Relaxed structures from a DFT study of Li on Ga's site next to Zn on Ga's site in Ga2O3 (C2/m)

They can include metastable forms and reference structures, such as a clean host or a free molecule. Learned potentials proposed many of the starting structures, and made any amorphous part.

A periodic cell (Ga66LiO102Zn, charge -2, net moment 1 μB), relaxed in DD-r2SCAN (26.5% exact exchange):
170
Lattice="-3.3153 -4.5262 -11.2031 -1.3831 -12.0698 5.6015 -10.7797 6.0349 -5.6015" pbc="T T T"
Ga -13.349 1.452 -15.135
O -12.929 -4.526 -13.387
O -12.939 -1.51 -13.383
O -12.937 1.511 -13.377
Ga -10.085 0.004 -12.858
Ga -10.065 -3.018 -12.849
O -9.098 -4.535 -12.599
O -9.102 -1.497 -12.601
Ga -13.276 -6.045 -12.234
Ga -13.281 -3.022 -12.228
Ga -13.29 -0.001 -12.222
O -11.392 -6.01 -11.567
O -5.366 -4.673 -11.606
O -11.401 -3.006 -11.558
O -11.412 0.004 -11.558
O -7.47 -3.018 -10.951
O -13.389 -7.54 -10.921
O -7.414 -6.084 -10.85
O -13.446 -4.51 -10.838
O -13.442 -1.502 -10.833
Ga -11.575 -10.558 -10.178
Ga -11.598 -7.537 -10.172
Ga -11.57 -4.518 -10.164
Ga -11.558 -1.504 -10.16
Ga -11.575 1.517 -10.155
Ga -5.524 -5.975 -10.15
Li -5.67 -3.014 -10.107
O -9.707 -7.543 -9.844
O -3.596 -6.052 -9.821
O -9.685 -4.517 -9.821
O -9.675 -1.504 -9.822
O -9.685 1.508 -9.822
Ga -8.72 -9.048 -9.559
Ga -8.71 -6.033 -9.551
Ga -8.646 -3.015 -9.579
Ga -8.677 0 -9.55
O -11.932 -12.065 -9.023
O -11.929 -9.055 -9.022
O -5.834 -7.555 -9.015
O -11.926 -6.026 -9.014
O -5.968 -4.623 -8.965
O -11.922 -3.007 -9.01
O -5.992 -1.414 -8.971
O -11.922 0.006 -9.007
O -11.92 3.018 -8.991
O -8.287 -12.06 -7.809
O -8.283 -9.046 -7.799
O -8.305 -6.052 -7.779
O -8.283 -3.022 -7.79
O -8.289 0.016 -7.774
Ga -11.504 -9.046 -7.252
Ga -5.386 -7.533 -7.257
Ga -5.411 -4.534 -7.286
Ga -5.405 -1.501 -7.302
Ga -5.407 -13.556 -7.208
Ga -5.389 -10.555 -7.238
Ga -11.496 -6.031 -7.247
Ga -11.47 -3.012 -7.249
Ga -11.468 0.007 -7.243
Ga -11.481 3.028 -7.226
O -4.378 -12.054 -6.993
O -10.507 -10.545 -6.974
O -4.394 -9.043 -6.964
O -10.52 -7.542 -6.958
O -4.401 -3.02 -7.032
O -10.491 -1.503 -6.954
O -10.476 4.527 -6.958
O -4.395 -6.032 -6.937
O -10.505 -4.527 -6.948
O -10.492 1.518 -6.947
Ga -8.598 -4.53 -6.652
Ga -8.584 -1.51 -6.653
Ga -8.563 -13.6 -6.616
Ga -8.598 -10.569 -6.644
Ga -8.616 -7.552 -6.634
Ga -2.517 -2.997 -6.621
Ga -8.596 1.516 -6.634
O -6.75 -13.441 -6.013
O -6.736 -10.495 -5.987
O -6.722 -7.527 -5.97
O -6.724 -4.53 -5.959
O -6.718 -1.515 -5.962
O -6.721 1.509 -5.969
O -12.796 -9.063 -5.927
O -12.797 -6.02 -5.931
O -8.786 -12.02 -5.265
O -8.776 -9.025 -5.251
O -8.762 -3.02 -5.253
O -8.77 -6.033 -5.238
O -2.676 -4.52 -5.234
O -2.678 -1.509 -5.193
O -8.756 -0.001 -5.234
O -8.759 3.013 -5.236
Ga -6.885 -9.064 -4.581
Ga -6.885 -6.038 -4.581
Ga -6.889 -3.023 -4.583
Ga -6.887 -0.006 -4.571
Ga -6.888 3.011 -4.565
Ga -6.89 -12.13 -4.549
Ga -12.975 -7.537 -4.538
O -5.038 -12.003 -4.257
O -4.994 -3.024 -4.267
O -5.011 -15.151 -4.25
O -4.987 -9.032 -4.236
O -11.074 -7.543 -4.226
O -4.988 -6.035 -4.23
O -11.073 -4.523 -4.221
O -11.066 -1.504 -4.248
O -5.001 0.004 -4.247
O -11.066 1.494 -4.23
Ga -4.022 -10.564 -3.957
Ga -10.086 -9.053 -3.952
Ga -10.087 -3.015 -3.968
Zn -3.947 -13.521 -3.934
Ga -3.996 -7.539 -3.948
Ga -10.092 -6.033 -3.948
Ga -4.009 -4.524 -3.95
Ga -4.029 -1.508 -3.942
Ga -10.077 -0.007 -3.94
Ga -10.088 2.999 -3.94
O -7.265 -10.533 -3.421
O -7.233 -7.542 -3.422
O -7.226 -4.534 -3.422
O -7.224 -1.52 -3.42
O -7.227 1.506 -3.412
O -3.539 -10.556 -2.191
O -9.638 -9.045 -2.187
O -3.545 -7.543 -2.184
O -9.654 -6.017 -2.182
O -3.564 -4.529 -2.188
O -9.617 -3.019 -2.221
O -3.593 -1.522 -2.192
O -3.521 1.508 -2.223
O -3.506 -13.583 -2.101
Ga -6.779 -10.576 -1.676
Ga -6.774 -7.56 -1.663
Ga -6.772 -4.545 -1.663
Ga -6.76 -1.513 -1.659
O -5.787 -9.064 -1.373
O -5.786 -6.054 -1.374
O -5.798 -3.037 -1.376
O -5.787 -12.068 -1.34
O -11.905 -4.521 -1.227
Ga -3.893 -12.077 -1.043
Ga -3.89 -9.06 -1.038
Ga -9.976 -7.538 -1.043
Ga -3.893 -6.036 -1.032
Ga -9.971 -4.496 -1.032
Ga -3.899 -3.008 -1.025
Ga -3.869 0.026 -1.011
O -2.017 -9.046 -0.353
O -8.104 -7.551 -0.372
O -2.022 -6.039 -0.356
O -8.085 -4.559 -0.37
O -2.029 -3.056 -0.352
O -4.056 -10.555 0.361
O -4.059 -7.552 0.362
O -10.133 -6.044 0.361
O -4.073 -4.546 0.361
Ga -2.189 -4.519 1.04
Ga -2.189 -10.559 1.053
Ga -2.185 -7.544 1.052
O -6.379 -9.055 1.337
O -6.376 -6.038 1.344
Ga -5.393 -10.562 1.642
Ga -5.397 -7.548 1.643
O -2.497 -12.058 2.214
O -2.492 -9.053 2.206
O -2.521 -6.033 2.194
Ga -2.1 -12.072 3.994

A periodic cell (Ga66LiO102Zn, net moment 1 μB), relaxed in r2SCAN:
170
Lattice="-3.3555 -4.5596 -11.2827 -1.3864 -12.1589 5.6413 -10.8701 6.0794 -5.6413" pbc="T T T"
Ga -13.542 1.513 -15.245
O -13.04 -4.567 -13.5
O -13.051 -1.523 -13.487
O -13.072 1.511 -13.477
Ga -10.191 -3.04 -12.942
Ga -10.179 -0.007 -12.939
O -9.189 -4.555 -12.656
O -9.185 -1.524 -12.656
Ga -13.392 -6.091 -12.343
Ga -13.378 -3.057 -12.325
Ga -13.399 -0.009 -12.317
O -11.526 -6.09 -11.679
O -5.394 -4.565 -11.64
O -11.514 -3.037 -11.629
O -11.515 0.001 -11.635
O -13.582 -7.615 -10.932
O -7.457 -6.081 -10.92
O -13.568 -4.563 -10.937
O -7.443 -3.039 -10.924
O -13.563 -1.522 -10.916
Ga -11.687 -10.613 -10.211
Ga -11.706 -7.542 -10.185
Ga -5.569 -6.086 -10.237
Ga -11.703 -4.61 -10.171
Ga -5.563 -3.045 -10.235
Ga -11.678 -1.536 -10.228
Ga -11.689 1.52 -10.233
O -9.784 -7.603 -9.897
O -3.657 -6.086 -9.909
O -9.776 -4.55 -9.891
O -9.769 -1.529 -9.907
O -9.76 1.509 -9.929
Ga -8.794 -9.111 -9.623
Ga -8.812 -6.081 -9.626
Ga -8.775 -3.045 -9.617
Ga -8.777 -0.018 -9.625
O -12.042 -12.144 -9.066
O -5.915 -7.608 -9.075
O -12.003 -6.083 -9.068
O -5.927 -4.572 -9.078
O -12.022 -3.048 -9.053
O -5.916 -1.521 -9.082
O -12.023 0.003 -9.075
O -11.908 3.097 -9.106
O -11.983 -9.079 -9.012
O -8.323 0.004 -7.851
O -8.318 -12.152 -7.849
O -8.43 -9.072 -7.818
O -8.398 -6.103 -7.842
O -8.335 -3.06 -7.836
Ga -5.416 -10.652 -7.31
Ga -5.384 -7.616 -7.319
Ga -5.447 -4.573 -7.31
Ga -11.588 -3.058 -7.278
Ga -5.447 -1.512 -7.307
Ga -11.571 -0.009 -7.297
Ga -11.563 3.048 -7.3
Ga -11.635 -9.15 -7.24
Li -11.699 -6.061 -7.241
O -4.433 -12.172 -7.029
O -10.585 -10.637 -6.988
O -4.412 -9.139 -7.031
O -4.433 -6.08 -7.021
O -4.479 -3.047 -7.025
O -10.582 -1.529 -7.012
O -10.584 1.52 -7.022
O -10.566 4.558 -7.013
O -10.591 -4.555 -6.816
Ga -8.661 -13.68 -6.691
Ga -8.657 -10.642 -6.687
Ga -8.644 -4.578 -6.651
Ga -2.596 -3.054 -6.69
Ga -8.67 -1.524 -6.689
Ga -8.679 1.527 -6.698
Ga -8.551 -7.577 -6.62
O -10.687 -7.676 -6.364
O -6.775 -13.681 -6.009
O -6.757 -10.653 -6.017
O -12.987 -9.152 -6.002
O -6.701 -7.637 -6.006
O -6.756 -4.546 -5.998
O -6.782 -1.502 -6.007
O -6.796 1.541 -6.02
O -13.036 -6.099 -5.94
O -8.825 -12.16 -5.286
O -8.743 -9.158 -5.27
O -8.712 -6.097 -5.327
O -2.716 -4.572 -5.259
O -8.808 -3.018 -5.27
O -2.801 -1.572 -5.272
O -8.842 0.012 -5.29
O -8.839 3.048 -5.296
O -11.023 -7.689 -4.906
Ga -13.213 -7.558 -4.676
Ga -6.933 -12.165 -4.602
Ga -6.883 -9.135 -4.583
Ga -6.921 -6.072 -4.566
Ga -6.952 -3.036 -4.585
Ga -6.965 0.013 -4.601
Ga -6.954 3.055 -4.594
O -11.147 -4.508 -4.529
O -5.047 -15.209 -4.273
O -5.028 -12.164 -4.275
O -5 -9.128 -4.272
O -5.027 -6.083 -4.262
O -5.062 -3.052 -4.25
O -11.17 -1.502 -4.275
O -5.065 0.02 -4.259
O -11.165 1.528 -4.271
Ga -4.044 -13.69 -3.988
Ga -4.017 -10.655 -3.986
Ga -10.086 -9.186 -4.024
Ga -4.027 -7.6 -3.975
Zn -10.07 -6.024 -3.988
Ga -4.052 -4.559 -3.967
Ga -10.173 -3.02 -4.004
Ga -4.11 -1.516 -3.964
Ga -10.172 0.01 -3.981
Ga -10.166 3.042 -3.976
O -7.28 -10.647 -3.434
O -7.27 -7.611 -3.436
O -7.299 -4.557 -3.418
O -7.292 -1.508 -3.441
O -7.309 1.534 -3.437
O -3.619 -13.706 -2.209
O -3.602 -10.62 -2.21
O -9.76 -9.081 -2.249
O -3.585 -7.585 -2.201
O -9.738 -6.088 -2.158
O -3.561 -4.548 -2.201
O -9.723 -3.064 -2.233
O -3.577 -1.516 -2.209
O -3.567 1.519 -2.208
Ga -6.819 -10.638 -1.658
Ga -6.837 -7.585 -1.656
Ga -6.83 -1.513 -1.668
Ga -6.846 -4.548 -1.639
O -5.834 -12.158 -1.37
O -5.851 -9.106 -1.369
O -5.842 -6.066 -1.367
O -11.958 -4.555 -1.385
O -5.836 -3.034 -1.372
Ga -3.91 -12.153 -1.086
Ga -3.948 -9.11 -1.046
Ga -10.052 -7.575 -1.028
Ga -3.931 -6.071 -1.043
Ga -10.049 -4.566 -1.036
Ga -3.932 -3.033 -1.042
Ga -3.926 0.002 -1.047
O -2.076 -9.093 -0.376
O -2.04 -6.072 -0.356
O -2.039 -3.035 -0.366
O -8.169 -7.597 -0.35
O -8.169 -4.557 -0.324
O -4.138 -10.596 0.366
O -4.102 -7.582 0.364
O -10.215 -6.066 0.412
O -4.095 -4.555 0.366
Ga -2.235 -10.676 0.979
Ga -2.212 -7.609 1.044
Ga -2.204 -4.566 1.043
O -6.442 -9.104 1.389
O -6.425 -6.073 1.388
Ga -5.451 -10.625 1.667
Ga -5.436 -7.594 1.661
O -2.446 -12.182 2.219
O -2.522 -9.148 2.186
O -2.565 -6.08 2.209
Ga -2.069 -12.158 4.003
Ga -2.084 -9.124 3.966

A periodic cell (Ga66LiO102Zn, charge -1), relaxed in r2SCAN:
170
Lattice="-3.3555 -4.5596 -11.2827 -1.3864 -12.1589 5.6413 -10.8701 6.0794 -5.6413" pbc="T T T"
Ga -13.531 -1.515 -15.256
Ga -13.53 1.516 -15.252
O -13.063 -4.566 -13.504
O -13.055 -1.538 -13.483
O -13.076 1.499 -13.483
Ga -10.198 -3.029 -12.932
Ga -10.183 0.026 -12.938
O -9.189 -4.543 -12.65
O -9.198 -1.509 -12.652
Ga -13.404 -6.096 -12.348
Ga -13.411 -3.057 -12.321
Ga -13.4 -0.017 -12.321
O -11.537 -6.087 -11.708
O -5.391 -4.556 -11.639
O -11.524 -3.046 -11.619
O -11.518 -0.015 -11.636
O -13.585 -7.608 -10.969
O -7.452 -6.073 -10.921
O -13.595 -4.549 -10.945
O -7.446 -3.039 -10.914
O -13.569 -1.543 -10.904
Ga -11.706 -10.614 -10.213
Ga -11.699 -7.561 -10.158
Ga -5.567 -6.082 -10.238
Ga -11.714 -4.621 -10.203
Ga -5.55 -3.042 -10.241
Ga -11.678 -1.537 -10.228
Ga -11.686 1.528 -10.243
O -9.761 -7.611 -9.938
O -3.66 -6.081 -9.895
O -9.79 -4.564 -9.897
O -9.771 -1.528 -9.902
O -9.782 1.501 -9.901
Ga -8.781 -9.119 -9.603
Ga -8.809 -6.086 -9.618
Ga -8.796 -3.057 -9.627
Ga -8.781 -0.005 -9.626
O -12.059 -12.147 -9.063
O -12.049 -9.113 -9.055
O -5.914 -7.603 -9.084
O -12.04 -6.068 -9.102
O -5.899 -4.557 -9.076
O -5.907 -1.528 -9.077
O -12.038 -0.014 -9.078
O -12.08 3.036 -9.088
O -11.988 -3.074 -9.03
O -8.255 -9.13 -7.851
O -8.309 -6.037 -7.865
O -8.302 -12.163 -7.848
O -8.427 -3.086 -7.825
O -8.324 -0.009 -7.849
Ga -5.445 -10.649 -7.305
Ga -11.513 -9.04 -7.282
Ga -5.454 -7.618 -7.308
Li -11.644 -6.155 -7.266
Ga -5.381 -4.567 -7.318
Ga -11.642 -3.016 -7.255
Ga -5.403 -1.516 -7.309
Ga -11.572 0.003 -7.307
Ga -11.584 3.038 -7.329
O -4.447 -12.169 -7.037
O -10.566 -10.629 -7.018
O -4.448 -9.131 -7.033
O -10.516 -7.591 -6.994
O -4.438 -6.11 -7.019
O -4.419 -3.039 -7.028
O -10.59 -1.526 -7
O -10.583 1.521 -7.02
O -10.59 4.544 -6.987
Ga -8.673 -13.671 -6.683
Ga -8.665 -10.625 -6.687
Ga -8.699 -7.583 -6.695
Ga -2.512 -3.044 -6.691
Ga -8.659 -1.519 -6.692
Ga -8.669 1.528 -6.695
Ga -8.541 -4.59 -6.633
O -10.685 -4.475 -6.38
O -6.771 -13.689 -6.013
O -6.771 -10.663 -5.998
O -12.908 -9.144 -6.017
O -6.767 -7.626 -6.004
O -6.692 -4.518 -6.003
O -6.755 -1.506 -6.024
O -6.78 1.515 -5.997
O -13.009 -6.056 -5.94
O -8.828 -12.175 -5.282
O -8.817 -9.153 -5.259
O -8.712 -6.051 -5.341
O -2.705 -4.588 -5.284
O -8.739 -2.997 -5.281
O -2.718 -1.552 -5.291
O -8.834 0.002 -5.289
O -8.842 3.033 -5.278
O -11.023 -4.463 -4.924
Ga -6.937 -12.163 -4.598
Ga -6.954 -9.121 -4.595
Ga -13.054 -7.57 -4.642
Ga -6.927 -6.085 -4.582
Ga -6.88 -3.025 -4.588
Ga -6.944 0.008 -4.604
Ga -6.974 3.058 -4.585
O -5.031 -15.201 -4.284
O -5.028 -12.17 -4.279
O -5.042 -9.123 -4.273
O -5.026 -6.077 -4.269
O -4.999 -3.033 -4.256
O -11.148 -1.511 -4.302
O -5.042 -0.006 -4.255
O -11.171 1.529 -4.276
O -11.218 -7.653 -4.247
Ga -4.023 -13.685 -4.002
Ga -4.045 -10.644 -3.987
Ga -10.192 -9.115 -3.99
Ga -4.054 -7.605 -3.98
Zn -10.084 -6.153 -4.015
Ga -4.023 -4.562 -3.973
Ga -10.086 -2.977 -4.041
Ga -4.012 -1.51 -3.977
Ga -10.174 0.02 -3.989
O -7.282 -10.654 -3.432
O -7.295 -7.597 -3.434
O -7.26 -4.542 -3.435
O -7.281 -1.509 -3.446
O -7.298 1.522 -3.429
O -9.757 -3.081 -2.271
O -3.584 -13.698 -2.23
O -3.62 -10.61 -2.21
O -9.699 -9.124 -2.208
O -3.603 -7.589 -2.204
O -9.712 -6.063 -2.168
O -3.575 -4.561 -2.197
O -3.567 -1.506 -2.199
O -3.583 1.532 -2.202
Ga -6.825 -10.646 -1.658
Ga -6.868 -7.578 -1.656
Ga -6.818 -1.507 -1.671
Ga -6.839 -4.543 -1.648
O -5.812 -12.153 -1.374
O -5.882 -9.099 -1.371
O -5.852 -6.071 -1.368
O -11.948 -4.57 -1.402
O -5.825 -3.028 -1.39
Ga -3.88 -12.173 -1.091
Ga -3.993 -9.102 -1.053
Ga -10.059 -7.583 -1.072
Ga -3.943 -6.073 -1.039
Ga -10.038 -4.58 -1.039
Ga -3.926 -3.033 -1.045
Ga -3.924 0.006 -1.042
O -2.123 -9.079 -0.374
O -2.042 -6.083 -0.364
O -2.042 -3.041 -0.364
O -8.183 -7.594 -0.342
O -8.165 -4.544 -0.344
O -4.187 -10.572 0.364
O -4.115 -7.582 0.377
O -10.227 -6.08 0.386
O -4.094 -4.564 0.361
Ga -2.345 -10.689 0.962
Ga -2.208 -7.607 1.034
Ga -2.211 -4.563 1.041
O -6.461 -9.096 1.395
O -6.436 -6.068 1.386
Ga -5.488 -10.622 1.681
Ga -5.454 -7.586 1.672
O -2.53 -12.128 2.225
O -2.424 -9.178 2.166
O -2.538 -6.097 2.198
Ga -2.072 -12.168 3.986
Ga -2.072 -9.137 3.972

A periodic cell (Ga66LiO102Zn, charge -2, net moment 1 μB), relaxed in r2SCAN:
170
Lattice="-3.3555 -4.5596 -11.2827 -1.3864 -12.1589 5.6413 -10.8701 6.0794 -5.6413" pbc="T T T"
Ga -13.502 1.491 -15.253
Ga -13.525 -1.531 -15.249
O -13.039 -4.56 -13.479
O -13.047 -1.522 -13.477
O -13.05 1.524 -13.48
Ga -10.178 0.004 -12.951
Ga -10.161 -3.041 -12.942
O -9.186 -4.569 -12.69
O -9.188 -1.509 -12.69
Ga -13.398 -6.09 -12.315
Ga -13.4 -3.044 -12.315
Ga -13.408 0.002 -12.317
O -5.426 -4.702 -11.685
O -11.496 -6.056 -11.645
O -11.504 -3.029 -11.637
O -11.515 0.006 -11.639
O -13.515 -7.595 -10.989
O -7.537 -3.04 -11.028
O -7.484 -6.125 -10.927
O -13.564 -4.545 -10.916
O -13.56 -1.514 -10.913
Ga -11.681 -10.638 -10.245
Ga -11.705 -7.592 -10.239
Ga -5.577 -6.022 -10.222
Ga -11.672 -4.551 -10.234
Li -5.695 -3.034 -10.197
Ga -11.661 -1.515 -10.231
Ga -11.678 1.529 -10.227
O -9.797 -7.599 -9.911
O -3.639 -6.095 -9.892
O -9.773 -4.549 -9.888
O -9.763 -1.514 -9.89
O -9.774 1.521 -9.89
Ga -8.801 -9.115 -9.625
Ga -8.793 -6.078 -9.618
Ga -8.725 -3.036 -9.648
Ga -8.759 0.001 -9.617
O -12.04 -12.157 -9.086
O -12.039 -9.122 -9.084
O -5.902 -7.61 -9.079
O -12.034 -6.068 -9.077
O -12.034 -3.029 -9.073
O -12.034 0.007 -9.072
O -12.033 3.042 -9.057
O -6.02 -4.647 -9.036
O -6.05 -1.432 -9.041
O -8.352 -12.15 -7.863
O -8.347 -9.113 -7.853
O -8.366 -6.095 -7.835
O -8.347 -3.043 -7.846
O -8.353 0.016 -7.83
Ga -5.455 -1.51 -7.359
Ga -5.465 -13.653 -7.258
Ga -5.44 -10.632 -7.29
Ga -11.598 -9.113 -7.305
Ga -5.436 -7.588 -7.311
Ga -11.592 -6.075 -7.3
Ga -5.458 -4.566 -7.342
Ga -11.567 -3.034 -7.302
Ga -11.566 0.007 -7.297
Ga -11.578 3.049 -7.28
O -4.445 -3.039 -7.076
O -4.424 -12.143 -7.044
O -10.595 -10.624 -7.024
O -4.437 -9.11 -7.014
O -10.606 -7.597 -7.009
O -4.438 -6.077 -6.988
O -10.594 -4.56 -6.995
O -10.58 -1.514 -7.006
O -10.582 1.528 -6.999
O -10.567 4.56 -7.01
Ga -8.639 -13.701 -6.662
Ga -8.672 -10.647 -6.691
Ga -8.689 -7.607 -6.682
Ga -8.673 -4.562 -6.7
Ga -2.543 -3.019 -6.679
Ga -8.659 -1.521 -6.701
Ga -8.671 1.527 -6.681
O -6.812 -13.547 -6.05
O -6.794 -10.577 -6.024
O -12.902 -9.128 -5.97
O -6.78 -7.584 -6.01
O -12.902 -6.065 -5.972
O -6.781 -4.563 -6.001
O -6.776 -1.526 -6.003
O -6.779 1.519 -6.009
O -8.86 -12.111 -5.303
O -8.85 -9.093 -5.289
O -8.844 -6.077 -5.277
O -2.703 -4.553 -5.276
O -8.837 -3.043 -5.291
O -8.831 -0.001 -5.274
O -8.833 3.035 -5.275
O -2.704 -1.518 -5.236
Ga -6.947 -12.217 -4.58
Ga -6.942 -9.13 -4.61
Ga -13.08 -7.592 -4.57
Ga -6.942 -6.082 -4.611
Ga -6.946 -3.045 -4.614
Ga -6.944 -0.007 -4.603
Ga -6.945 3.032 -4.596
O -5.067 -15.259 -4.319
O -5.08 -12.103 -4.285
O -5.029 -9.105 -4.263
O -11.164 -7.597 -4.255
O -5.031 -6.082 -4.257
O -5.036 -3.048 -4.296
O -11.155 -1.514 -4.275
O -5.044 0.002 -4.274
O -11.155 1.509 -4.257
O -11.165 -4.556 -4.242
Zn -4.021 -13.664 -3.966
Ga -4.059 -10.653 -3.982
Ga -10.168 -9.118 -3.977
Ga -4.031 -7.599 -3.974
Ga -10.174 -6.077 -3.972
Ga -4.043 -4.559 -3.977
Ga -10.168 -3.036 -3.989
Ga -4.062 -1.52 -3.969
Ga -10.159 -0.004 -3.964
O -7.334 -10.611 -3.445
O -7.301 -7.597 -3.446
O -7.294 -4.567 -3.446
O -7.293 -1.532 -3.445
O -7.295 1.516 -3.437
O -3.56 -10.634 -2.206
O -9.707 -9.111 -2.201
O -3.566 -7.6 -2.199
O -9.724 -6.06 -2.195
O -3.585 -4.562 -2.203
O -9.689 -3.042 -2.23
O -3.615 -1.533 -2.207
O -3.542 1.519 -2.236
O -3.528 -13.681 -2.129
Ga -6.831 -10.652 -1.689
Ga -6.829 -7.615 -1.676
Ga -6.826 -4.577 -1.675
Ga -6.817 -1.525 -1.672
O -5.833 -12.156 -1.352
O -5.833 -9.129 -1.384
O -5.832 -6.097 -1.386
O -5.844 -3.058 -1.388
O -12.002 -4.555 -1.236
Ga -3.923 -12.167 -1.056
Ga -3.921 -9.127 -1.047
Ga -10.056 -7.592 -1.047
Ga -3.924 -6.081 -1.04
Ga -10.046 -4.532 -1.031
Ga -3.931 -3.031 -1.034
Ga -3.904 0.025 -1.018
O -2.032 -9.113 -0.352
O -8.166 -7.607 -0.371
O -2.037 -6.083 -0.356
O -8.147 -4.59 -0.368
O -2.045 -3.076 -0.352
O -4.086 -10.633 0.361
O -4.09 -7.607 0.364
O -10.212 -6.089 0.363
O -4.105 -4.577 0.361
Ga -2.204 -4.552 1.049
Ga -2.205 -10.636 1.061
Ga -2.199 -7.599 1.061
O -6.425 -9.123 1.35
O -6.424 -6.082 1.356
Ga -5.43 -10.641 1.657
Ga -5.437 -7.603 1.658
O -2.523 -12.146 2.23
O -2.516 -9.12 2.223
O -2.546 -6.077 2.21
Ga -2.117 -12.165 4.021
